Simulation summary

Crystal; Space group; Functional; net magnetization [μ_B/atom]
Ag2CuSeO4; P-1; r2SCAN+rVV10; 0.00